{"formula": "Mg interstitial in a-GeO2", "case": "net charge +2, Fermi energy at midgap, cell average over ground-state sites", "xc": "PBEsol on r²SCAN geometries", "remark": "not checked against measurements; a learned potential made the glass", "insertion energy relative to bulk Mg [eV]": -3.58, "formation energy with μ_Mg set to the energy of an isolated Mg atom [eV]": -5.29}
{"formula": "Mo", "sg": "Im-3m", "case": "Hf_Mo defect", "xc": "optB86b-vdW on r²SCAN geometries", "remark": "not checked against measurements", "E_sol(Hf) vs. bulk Hf [eV]": -0.43}
{"formula": "TiSi2", "sg": "Fddd", "case": "Mn on Ti's site, rich limits set by the pure elements or spontaneous vacancies, ignoring other compounds", "xc": "optB86b-vdW on r²SCAN geometries", "remark": "not checked against measurements", "E_sol(Mn), Ti-rich, μ_Mn = E_bulk(Mn) [eV]": 1.10, "E_sol(Mn), Si-rich, μ_Mn = E_bulk(Mn) [eV]": -0.55}
{"formula": "extra ruthenium atom in H-free silicon oxycarbide glass containing 9% C", "case": "net charge +1, Fermi energy at midgap, cell average over ground-state sites", "xc": "DD-PBE0 on r²SCAN geometries", "remark": "not checked against measurements; the glass is a bond-switching model; this method may prefer other sites", "formation energy with μ_Ru set to the energy of an isolated Ru atom [eV]": -1.28}
{"formula": "HfN", "sg": "Fm-3m", "case": "W_Hf defect, element-rich limits at μ_i = μ_i(pure element) or where a vacancy formation energy reaches zero, other compounds neglected", "xc": "r2SCAN meta-GGA", "remark": "not checked against measurements", "E_sol(W), Hf-rich, μ_W = E_bulk(W) [eV]": 3.27, "E_sol(W), N-rich, μ_W = E_bulk(W) [eV]": 2.39}
{"formula": "an extra Ga atom in hydrogenated amorphous silicon carbonitride (SiCN:H) with 39% H", "case": "charge +1, Fermi level at mid-gap, mean over cells' lowest sites", "xc": "PBEsol on r²SCAN geometries", "remark": "not checked against measurements; the glass is a bond-switching model; the glass settled further in some cells", "insertion energy relative to bulk Ga [eV]": 1.44, "formation energy with μ_Ga set to the energy of an isolated Ga atom [eV]": -1.62}
{"formula": "Si-rich a-SiN:H with 13 at.% H (Si52N56H16 model)", "case": "one H2O molecule, energetically preferred site in one glass model, centered 2.16 Å from the nearest atom of the unperturbed network, closest approach H–N at 1.86 Å", "xc": "PBE0-D3(BJ) on r²SCAN+rVV10 geometries", "remark": "not checked against measurements; the glass is a bond-switching model; for the intact gas, which may also react with the glass", "E_sol (vs. free gas, < 0 if bound) [eV]": -0.67}
{"formula": "TaSi2", "sg": "P6222", "case": "Ge_i defect", "xc": "optB86b-vdW on r²SCAN geometries", "remark": "not checked against measurements; it pushes an atom of Si off its site", "E_sol(Ge) vs. bulk Ge [eV]": 4.50}
{"formula": "WC", "sg": "P-6m2", "case": "Cu_C defect, element-rich limits at μ_i = μ_i(pure element) or where a vacancy formation energy reaches zero, other compounds neglected", "xc": "r2SCAN meta-GGA", "remark": "not checked against measurements", "E_sol(Cu), W-rich, μ_Cu = E_bulk(Cu) [eV]": 6.10, "E_sol(Cu), C-rich, μ_Cu = E_bulk(Cu) [eV]": 6.56}
{"formula": "Al interstitial in a-CaMgSi2O6", "case": "net charge +3, Fermi energy at midgap, cell average over ground-state sites", "xc": "r²SCAN+rVV10 on r²SCAN geometries", "remark": "not checked against measurements; a learned potential made the glass", "insertion energy relative to bulk Al [eV]": -2.47, "formation energy with μ_Al set to the energy of an isolated Al atom [eV]": -6.21}
{"formula": "amorphous AlN", "case": "one Ne atom, at one cell's lowest site, centred 2.47 Å from the nearest atom of the undisturbed glass, closest contact Ne to Al 2.52 Å", "xc": "rev-vdW-DF2 on r²SCAN+rVV10 geometries", "remark": "not checked against measurements; a learned potential made the glass", "E_sol (vs. free gas, < 0 if bound) [eV]": 0.58}
{"formula": "an extra Ga atom in amorphous SiOₓ with x = 1.5", "case": "charge 0, mean over cells' lowest sites", "xc": "HSE06 on r²SCAN geometries", "remark": "not checked against measurements; the glass is a bond-switching model; the glass settled further in some cells", "formation energy with μ_Ga set to the energy of an isolated Ga atom [eV]": -0.46}
{"formula": "CuAl2", "sg": "I4/mcm", "case": "O_i defect, most favorable position, O 4-fold coordinated by Al, with respect to O in gaseous O2", "xc": "r²SCAN+rVV10 on rescaled r²SCAN geometries", "remark": "not checked against measurements", "solution energy without ZPE correction [eV]": -4.12, "solution energy E_sol with r²SCAN ZPE [eV]": -4.09}
{"formula": "Ti2AlC", "sg": "P63/mmc", "case": "Cu_i defect", "xc": "optB86b-vdW on r²SCAN geometries", "remark": "not checked against measurements", "E_sol(Cu) vs. bulk Cu [eV]": 0.30}
{"formula": "an extra Sn atom in amorphous Al2O3", "case": "charge +2, Fermi level at mid-gap, mean over cells' lowest sites", "xc": "HSE06 on r²SCAN geometries", "remark": "not checked against measurements; a learned potential made the glass", "formation energy with μ_Sn set to the energy of an isolated Sn atom [eV]": -2.22}
{"formula": "ZrN", "sg": "Fm-3m", "case": "carbon trapped by the zirconium vacancy, C coordinated to 1 N, host N displaced off-site, vacancy formation energy included, C referenced to diamond and removed Zr to elemental Zr", "xc": "RPBE on rescaled r²SCAN geometries", "remark": "not checked against measurements", "solution energy without ZPE correction [eV]": 5.32}
{"formula": "Al3Sc", "sg": "Pm-3m", "case": "In_Sc defect, element-rich limits at μ_i = μ_i(pure element) or where a vacancy formation energy reaches zero, other compounds neglected", "xc": "RPBE on r²SCAN geometries", "remark": "not checked against measurements", "E_sol(In), Al-rich, μ_In = E_bulk(In) [eV]": 1.60, "E_sol(In), Sc-rich, μ_In = E_bulk(In) [eV]": 3.35}
{"formula": "Ti2N", "sg": "P42/mnm", "case": "Ge_N defect, element-rich limits at μ_i = μ_i(pure element) or where a vacancy formation energy reaches zero, other compounds neglected", "xc": "r2SCAN meta-GGA", "remark": "not checked against measurements", "E_sol(Ge), Ti-rich, μ_Ge = E_bulk(Ge) [eV]": 1.63, "E_sol(Ge), N-rich, μ_Ge = E_bulk(Ge) [eV]": 6.04}
{"formula": "Pd", "sg": "Fm-3m", "case": "Cl_i defect, lowest-energy site, Cl coordinated by 6 Pd, Cl from HCl with H2 released", "xc": "RPBE on rescaled r²SCAN geometries", "remark": "not checked against measurements; run without spin, though r2SCAN would give the crystal moments", "solution energy without ZPE correction [eV]": 4.27, "solution energy E_sol with r²SCAN ZPE [eV]": 4.29}
{"formula": "amorphous ZrSiO4", "case": "one He atom, at one cell's lowest site, centred 2.56 Å from the nearest atom of the undisturbed glass, closest contact He to O 2.63 Å", "xc": "rev-vdW-DF2 on r²SCAN+rVV10 geometries", "remark": "not checked against measurements; a learned potential made the glass", "E_sol (vs. free gas, < 0 if bound) [eV]": 0.02}
{"formula": "NiSi", "sg": "Pnma", "case": "Ti_Si defect", "xc": "optB86b-vdW on r²SCAN geometries", "remark": "not checked against measurements", "dissolution energy of Ti with elemental bulk Ti and Si as reference states [eV]": 0.55}
{"formula": "single Mg interstitial in densified amorphous SiO2", "case": "net charge +2, Fermi energy at midgap, cell average over ground-state sites", "xc": "r2SCAN meta-GGA", "remark": "not checked against measurements; the glass is a bond-switching model", "insertion energy relative to bulk Mg [eV]": -0.57, "formation energy with μ_Mg set to the energy of an isolated Mg atom [eV]": -2.28}
{"formula": "extra La atom in organosilicate low-k glass (SiCOH) with one methyl group bonded to each Si", "case": "net charge +1, Fermi energy at midgap, cell average over ground-state sites", "xc": "DD-PBE0 on r²SCAN geometries", "remark": "not checked against measurements; the glass is a bond-switching model", "formation energy with μ_La set to the energy of an isolated La atom [eV]": -4.43}
{"formula": "Ta2C", "sg": "P-3m1", "case": "Al on Ta's site", "xc": "optB86b-vdW on r²SCAN geometries", "remark": "not checked against measurements", "dissolution energy of Al with elemental bulk Al and Ta as reference states [eV]": 1.75}
{"formula": "Ni3Si", "sg": "Pm-3m", "case": "boron trapped by the nickel vacancy, 8 Ni and 4 Si around B, counting Ni vacancy formation relative to pure Ni, B chemical potential set by its α-rhombohedral phase", "xc": "r²SCAN+rVV10 on rescaled r²SCAN geometries", "remark": "not checked against measurements", "solution energy without ZPE correction [eV]": 1.03}
{"formula": "extra Ru atom in PSG with P:Si = 1:8", "case": "net charge +3, Fermi energy at midgap, cell average over ground-state sites", "xc": "r²SCAN+rVV10 on r²SCAN geometries", "remark": "not checked against measurements; the glass is a bond-switching model", "insertion energy relative to bulk Ru [eV]": 8.69, "formation energy with μ_Ru set to the energy of an isolated Ru atom [eV]": 2.02}
{"formula": "RuTi", "sg": "Pm-3m", "case": "H trapped at a vacancy of Ti, H next to 2 Ru and 2 Ti, including the vacancy's formation, H taken from H2 gas, removed Ti referred to the pure element", "xc": "PBEsol on rescaled r²SCAN geometries", "remark": "not checked against measurements; it has a very soft mode at the vacancy, so its vibrations are rough", "solution energy E_sol with r²SCAN ZPE [eV]": 3.11}
{"formula": "hydrogenated amorphous silicon, with 10% H (modelled as H12Si108)", "case": "one H2O molecule, at one cell's lowest site, centred 2.54 Å from the nearest atom of the undisturbed glass, closest contact H to H 1.83 Å", "xc": "rev-vdW-DF2 on r²SCAN+rVV10 geometries", "remark": "not checked against measurements; a learned potential made the glass; for the intact gas, which may also react with the glass", "E_sol (vs. free gas, < 0 if bound) [eV]": -0.59}
{"formula": "a-SiOCN containing 11 at.% H (Si40O40N18C10H14 cell)", "case": "one H2O molecule, energetically preferred site in one glass model, centered 1.97 Å from the nearest atom of the unperturbed network, closest approach H–O at 1.88 Å", "xc": "r²SCAN on r²SCAN+rVV10 geometries", "remark": "not checked against measurements; the glass is a bond-switching model; for the intact gas, which may also react with the glass", "E_sol (vs. free gas, < 0 if bound) [eV]": -0.63}
{"formula": "NiAl", "sg": "Pm-3m", "case": "Pd on Al's site", "xc": "RPBE on r²SCAN geometries", "remark": "not checked against measurements", "dissolution energy of Pd with elemental bulk Pd and Al as reference states [eV]": 0.84}
{"formula": "Ni3Al", "sg": "Pm-3m", "case": "H_i defect, most favorable position, H 6-fold coordinated by Ni, with respect to H in gaseous H2", "xc": "r²SCAN+rVV10 on rescaled r²SCAN geometries", "remark": "not checked against measurements; run without spin, though r2SCAN would give the crystal moments", "solution energy without ZPE correction [eV]": -0.51, "solution energy E_sol with r²SCAN ZPE [eV]": -0.48}
{"formula": "Rh interstitial in a-Ti35Al15N50", "case": "geometry-optimized from the largest cavities, site average", "xc": "PBEsol on r²SCAN geometries", "remark": "not checked against measurements; a learned potential made the glass", "insertion energy relative to bulk Rh [eV]": 0.68}